{"compound": "triclinic Mg6Ge9N16", "space_group": "P1, No. 1", "method": "r2SCAN", "magnetic moment [μB per atom]": 0.00}